Computed values

Cs2Nb3Cl9 in C2/m by r2SCAN+rVV10 -> volume 27.7 Å³ per atom
VW4C5 in P-6m2 by r2SCAN -> largest atomic magnetic moment 0.52 μ_B, μ_0M_s 0.00 T, magnitude of the spin polarization at the Fermi level 0.0 %, energy advantage of parallel spin alignment over the best alternative arrangement 0.0 meV per magnetic atom